Calculated properties

Formula	Symmetry	Case	Functional	Remark	m_e* [m_0]
ordered Hf₀.₇₅Zr₀.₂₅O₂	P-4m2, tetragonal	-	PBEsol	-	0.99
K₂S₂O₄ClF	Pm, monoclinic	-2% uniaxial strain along [100]	LDA	doubtful: it relaxed to a cell whose proportions differ from the given one's by over 8%	0.29
ordered Sn₀.₂₅Ge₀.₂₅Si₀.₅O₂	Imm2, orthorhombic	-	PBE	-	0.27
cubic SrSnO3	Pm-3m	on the lattice of BaSnO3	GLLB-SC	-	0.24
B3ScAl2N6	P31m	-	LAK	-	0.90
NaF	Pm-3m, cubic	-	LDA	-	0.52
β-TaNO	P21/c	-	r2SCAN	-	0.88
ordered Si₀.₅Sn₀.₅O₂	Cmmm, orthorhombic	-	PBEsol	-	0.27
ordered In₀.₂₅Al₀.₇₅P₀.₅As₀.₅	Pmm2, orthorhombic	+1.6% uniaxial strain along [100]	GLLB-SC	-	0.31
ordered MoSe₁.₂₅S₀.₇₅	Cm, monoclinic	-1% uniaxial strain along [010]	rev-vdW-DF2	doubtful	0.61
AlPO₄	I-4, tetragonal	-	MS2	-	0.56
In₂GaSb₃Se₉	-	isolated sheet	PBE	doubtful	0.14
ordered AlP₀.₈As₀.₂	I-4, tetragonal	-1% biaxial strain in the (001) plane	r2SCAN	-	0.32
CdHgS2	Cm	+1% uniaxial strain along [100], other dimensions held	PBEsol	doubtful: the gap is so narrow that the bands may be inverted	0.03
ordered PbZr₀.₅Ti₀.₅O₃	Pmm2, orthorhombic	-	PBEsol	doubtful	1.01
Rb₂KAsF₆	Fm-3m, cubic	+2.25% shear strain between [001] and [110]	PBEsol	doubtful: the k-points may have missed a band edge, or a crossing of bands	1.28